DFT (PBEsol) predicts that Fe-site Ni (NiFe) in PtFeSc$_2$ (Fm-3m) (1 out of 8) has a lattice parameter a of 6.340 Å, an average distance from the dopant site to its 8 nearest neighbors of 2.765 Å and a relative change in mean atomic volume of 0.667 %.
HSE06 hybrid DFT gives a (10-10) slab of Nb$_3$Ti$_3$Ge$_2$Si (P-62m) (film 5.9 angstroms in thickness) a computed energy band gap of 0.00 eV.